Simulation summary

crystal	system	method	remark	result
amorphous InGaZnO4 (cooled at 270 K/ps)	O atom (bonded to 3 In and 1 Zn; 2.96 Å from the defect) at an O vacancy with one H 4.6 Å away (charge +1; as H on metal; the missing O was bonded to 1 In and 3 Zn; the metals nearest to the vacant site are Zn at 1.9 Å, Zn at 2.3 Å, In at 2.6 Å, Zn at 2.9 Å and Ga at 3.2 Å)	LAK on r2SCAN geometries	such values missed their lab check; a learned potential made the glass; includes a lasting rearrangement of the glass	quadrupole coupling C_Q of ¹⁷O -1.84 MHz
amorphous indium gallium oxide with an atomic In:Ga ratio of 2:1	O atom (bonded to 2 In and 1 Ga; 2.69 Å from the defect) at an O vacancy holding two H (charge +2; as one H on metal and a hydroxyl; the missing O was bonded to 4 In; nearest metals In at 2.1 Å, In at 2.2 Å, In at 2.5 Å, In at 2.6 Å and Ga at 3.6 Å)	LAK on r2SCAN geometries	such values missed their lab check; a learned potential made the glass	quadrupole coupling C_Q of ¹⁷O 5.60 MHz
amorphous In-Ga-Zn-O (In:Ga:Zn = 1:3:6)	O atom (bonded to 2 Ga and 1 Zn; 3.41 Å from the defect) at an O vacancy (charge 0; the missing O was bonded to 1 Ga and 3 Zn; nearest metals Zn at 1.4 Å, Ga at 1.6 Å, Zn at 2.4 Å, Zn at 2.6 Å and Zn at 3.3 Å)	r2SCAN	such values missed their lab check; a learned potential made the glass; includes a lasting rearrangement of the glass	quadrupole coupling C_Q of ¹⁷O 5.50 MHz; field-gradient asymmetry η 0.48
amorphous gallium zinc oxide with an atomic Ga:Zn ratio of 5:1	O atom (bonded to 2 Ga and 1 Zn at 1.83 to 2.05 Å) (the higher in coupling of 2 such), quenched structure 4, no defects	HSE06 on r2SCAN geometries	such values missed their lab check; a learned potential made the glass	quadrupole coupling C_Q of ¹⁷O 5.37 MHz
amorphous In-Ga-Zn oxide (In:Ga:Zn = 3:2:1)	O atom (bonded to 2 In, 1 Ga and 1 Zn; 2.84 Å from the defect) at an O vacancy (charge 0; the missing O was bonded to 1 In, 1 Ga and 1 Zn; nearest metals In at 1.8 Å, Ga at 2.5 Å, Zn at 2.6 Å, Zn at 2.7 Å and In at 3.3 Å)	HSE06 on r2SCAN geometries	such values missed their lab check; a learned potential made the glass; it may ionize in a larger cell	quadrupole coupling C_Q of ¹⁷O -4.03 MHz
amorphous Ga2O3	O atom (bonded to 3 Ga; 3.34 Å from the defect) at an O vacancy (charge +2; the missing O was bonded to 2 Ga; nearest metals Ga at 2.5 Å, Ga at 2.9 Å, Ga at 3.2 Å, Ga at 3.4 Å and Ga at 3.6 Å)	HSE06 on r2SCAN geometries	such values missed their lab check; a learned potential made the glass; includes a lasting rearrangement of the glass	quadrupole coupling C_Q of ¹⁷O 5.90 MHz
amorphous In-Zn oxide (In:Zn = 2:1)	O atom (bonded to 2 In and 2 Zn; 3.14 Å from the defect) at an O vacancy holding one H (charge +1; as H on metal; the missing O was bonded to 2 In and 2 Zn; nearest metals Zn at 2.2 Å, Zn at 2.3 Å, In at 2.3 Å, In at 2.6 Å and In at 3.0 Å)	r2SCAN	such values missed their lab check; a learned potential made the glass	quadrupole coupling C_Q of ¹⁷O 1.45 MHz; field-gradient asymmetry η 0.68
amorphous In-Ga oxide (In:Ga = 3:1)	O atom (bonded to 3 In and 1 Ga; 2.85 Å from the defect) at an O vacancy (charge +2; the missing O was bonded to 4 In; nearest metals In at 2.5 Å, In at 2.6 Å, In at 2.7 Å, In at 2.8 Å and Ga at 2.9 Å)	r2SCAN	such values missed their lab check; a learned potential made the glass; the sign means little, as η is near 1	quadrupole coupling C_Q of ¹⁷O 2.89 MHz; field-gradient asymmetry η 0.91
amorphous In-Ga-Zn oxide (In:Ga:Zn = 1:3:2)	O atom (bonded to 2 In, 1 Ga and 1 Zn; 3.88 Å from the defect) at interstitial H (charge +1; as a hydroxyl; nearest metals Zn at 2.3 Å, Ga at 2.3 Å, Zn at 2.8 Å, Ga at 2.9 Å and Ga at 3.0 Å)	HSE06 on r2SCAN geometries	such values missed their lab check; a learned potential made the glass; includes a lasting rearrangement of the glass	quadrupole coupling C_Q of ¹⁷O -2.70 MHz
amorphous In-Ga-Zn-O (In:Ga:Zn = 2:3:1)	O atom (bonded to 2 In and 2 Ga; 2.64 Å from the defect) at an O vacancy (charge +2; the missing O was bonded to 4 In; nearest metals In at 2.0 Å, In at 2.3 Å, In at 2.3 Å, In at 2.4 Å and Ga at 3.8 Å)	HSE06 on r2SCAN geometries	such values missed their lab check; a learned potential made the glass; includes a lasting rearrangement of the glass	quadrupole coupling C_Q of ¹⁷O 3.47 MHz
amorphous In-Ga-Zn oxide (In:Ga:Zn = 1:2:1)	O atom (bonded to 1 In and 2 Ga at 1.83 to 2.14 Å) (the higher in coupling of 2 such), defect-free, quenched sample 6	r2SCAN	such values missed their lab check; a learned potential made the glass	quadrupole coupling C_Q of ¹⁷O 4.76 MHz; field-gradient asymmetry η 0.38
amorphous In-Ga-Zn-O (In:Ga:Zn = 5:1:6)	O atom (bonded to 2 In and 2 Zn; 3.04 Å from the defect) at an O vacancy holding one H (charge +1; as H on metal; the missing O was bonded to 3 In; nearest metals In at 2.1 Å, In at 2.3 Å, In at 2.5 Å, Zn at 3.4 Å and In at 3.5 Å)	HSE06 on r2SCAN geometries	such values missed their lab check; a learned potential made the glass; the sign means little, as η is near 1	quadrupole coupling C_Q of ¹⁷O -2.87 MHz
amorphous In-Zn oxide (In:Zn = 1:1)	O atom (bonded to 2 In and 2 Zn at 1.98 to 2.24 Å), defect-free, quenched sample 5	r2SCAN	such values missed their lab check; a learned potential made the glass	quadrupole coupling C_Q of ¹⁷O -4.15 MHz; field-gradient asymmetry η 0.49
amorphous gallium zinc oxide with an atomic Ga:Zn ratio of 1:5	O atom (bonded to 1 Ga and 2 Zn; to 1 Ga and 3 Zn without the defect; 1.54 Å from the defect) at interstitial H (charge -1; as a hydroxyl; nearest metals Ga at 2.2 Å, Ga at 2.5 Å, Zn at 2.6 Å, Zn at 2.6 Å and Zn at 2.9 Å)	LAK on r2SCAN geometries	such values missed their lab check; a learned potential made the glass; it may ionize in a larger cell; metals trap two of the electrons, and in HSE06 such forms are almost never as stable as charge +1	quadrupole coupling C_Q of ¹⁷O -3.30 MHz
amorphous gallium zinc oxide with an atomic Ga:Zn ratio of 1:2	O atom (bonded to 1 Ga and 2 Zn; 3.90 Å from the defect) at an O vacancy (charge +2; the missing O was bonded to 2 Ga and 1 Zn; nearest metals Zn at 2.8 Å, Ga at 2.9 Å, Ga at 3.0 Å, Zn at 3.0 Å and Ga at 3.3 Å)	HSE06 on r2SCAN geometries	such values missed their lab check; a learned potential made the glass; includes a lasting rearrangement of the glass; the sign means little, as η is near 1	quadrupole coupling C_Q of ¹⁷O 4.93 MHz
amorphous indium gallium oxide with an atomic In:Ga ratio of 1:1	O atom (bonded to 2 In and 1 Ga; 3.00 Å from the defect) at interstitial H (charge +1; as a hydroxyl; nearest metals In at 2.4 Å, Ga at 2.4 Å, Ga at 2.5 Å, In at 2.6 Å and In at 3.8 Å)	LAK on r2SCAN geometries	such values missed their lab check; a learned potential made the glass	quadrupole coupling C_Q of ¹⁷O 4.23 MHz